Simulation summary

## orthorhombic antimony trisulfide, As interstitial (As_i)
DD-RSH-CAM results
remark: a lower state may be missing; a charge may not be stable; this method missed its lab check
highest stable charge state: 5 e

## reaction Ir(C2H4)2(acac)* → Ir(CH3C(O)CC(CH3)O)(C2H4)2* + H* on Ir(211) precovered with 7.7 O per nm², 1.82 nm² cell, acac: acetylacetonate
rev-vdW-DF2 results
remark: this method missed its lab check on clean surfaces' barriers
intrinsic activation energy of the surface step, from the adsorbed reactant: 1.59 eV
TS energy vs. gas-phase reactant: -0.58 eV
ETS(covered) − ETS(clean), both relative to the gas phase: 1.79 eV

## hexagonal Zr (zirconium) [P63/mmc], in tension along [2-1-10], other stresses relaxed
r²SCAN results
small-strain Young's modulus: 117 GPa

## Cl diffusion along the Σ9 (114)[1-10] STGB in bcc Mo
r²SCAN results
remark: this method missed its lab check
ΔE for moving the solute from its most stable bulk Mo site to the segregation site (negative = downhill): -2.59 eV

## a-InZnO (In:Zn = 1:3), O atom (bonded to 3 In and 1 Zn; 3.85 Å from the defect) at interstitial H (charge -1; as a hydroxyl; nearest metals Zn at 2.5 Å, In at 2.5 Å, Zn at 2.6 Å, In at 2.7 Å and Zn at 2.7 Å)
r²SCAN results
remark: such values missed their lab check; a learned potential made the glass; it may ionize in a larger cell; metals trap two of the electrons, and in HSE06 such forms are almost never as stable as charge +1
C_Q (e²qQ/h) of ¹⁷O: -1.69 MHz
η (EFG): 0.24

## SnO2 [P42/mnm], cleavage on the (110) plane, rutile-type structure
r²SCAN results
remark: this method missed its lab check; leaves out plastic flow and lattice trapping
mode I critical stress intensity factor from the Griffith criterion, minimized over crack-front directions: 0.79 MPa m^0.5
highest mode-I Griffith critical stress intensity KG among all crack-front directions: 0.94 MPa m^0.5

## S substituting for O near the interface of amorphous Al2O3 on single-layer MoS2, 6.6 Å into the amorphous Al2O3 from interface 1, at a site bonded to 3 Al
HSE06+D3(BJ) results
remark: one site in one model; shallow levels aren't counted; includes a wider rearrangement of the stack
energetically favoured charge state with the Fermi level at the valence-band maximum of single-layer MoS2: 2 e
lowest-energy charge state when the Fermi level is at the conduction band edge of the MoS2 monolayer: 0.00 e

## F⁻-induced Si–Ge bond scission in the SiGe model cluster Si(OH)3-Ge(GeH3)3 in water, 3 further explicit waters, etchant at 1 mol/L, associative path
PBE0-D3(BJ)/SMD//B3LYP-D4 results
remark: this method missed its lab check; the change with temperature is unreliable; ωB97M-V's barriers for Ge and SiGe are far above those from measured etch rates
log10(k_Eyring/s⁻¹) per bond at 80 °C with 1 mol/L etchant: 4.3

## N/Cu(111) at a coverage of 4.6 atoms/nm², recoil ejection of CuN from the surface, kick along the outward normal to the group CuN as a whole with ligands that it shared with its neighbours, which has 8 Cu-Cu, 1 Cu-N and 3 N-Cu bonds to the surface and whose Cu lies 0.27 Å below the highest atom, 0.66 nm² cell at 0 K, one trajectory after a recoil of 8.228 eV
r2SCAN molecular dynamics results
ejection angle from the surface normal as the Cu clears the surface: 20 deg
lateral kinetic energy of the Cu atom as it clears the surface: 0.09 eV
slab KE as Cu clears the surface: 1.12 eV
Δr_max of the slab atoms as the ejected Cu comes clear: 0.71 angstrom

## one Co interstitial in carbon-doped oxide (SiCOH) with one in four bridges being CH2, charge 0, mean over cells' lowest sites
PBEsol on r2SCAN geometries results
remark: not checked against measurements; the glass is a bond-switching model
dissolution energy relative to bulk Co: 4.07 eV
solution energy relative to a free Co atom: -1.75 eV

## N2H4/Si(111):Cl, with each top-layer Si bonded to a single Cl, coverage 0.87 per nm², intact
r2SCAN+rVV10 results
remark: not checked against measurements
adsorption energy, negative when adsorption is favourable: -0.22 eV

## orthorhombic (Pca2_1) Hf0.5Zr0.5O2(001) ferroelectric capacitor with Mo(110) electrodes at zero bias, 8 cation planes thick, ordered alloy, bcc Mo strained to fit the film, abrupt single-domain model, polarization counted from cubic fluorite, with Sc in place of all the outermost cations and 1/2 O removed for each outermost cation at its top interface, at the top electrode
RPBE on r2SCAN+rVV10 geometries results
remark: the same calculation in r2SCAN+rVV10 missed its lab check; includes any change in the interface's bonding
ferroelectric modulation of the electron barrier height (polarisation away from minus towards the electrode): 1.63 eV